First-principles data

Formula	Space group	Method	Remark	Energy of mixing from HfTiGe2Si2 and ZrTiGe2Si2 in the C2 structure [meV/atom]
HfZrTi2Ge4Si4	C2	WC	doubtful: it includes the strain energy of another functional's geometry	-0.060